Computed values

rev-vdW-DF2 predicts that GeSb2S4 in R3m, no. 160 has a ΔHf of -0.33 eV/atom. GGA-PBE predicts that CaMnSO2 in P4/mmm, no. 123 (remark: doubtful: it includes the strain energy of another functional's geometry) has a ΔHf of -1.63 eV/atom.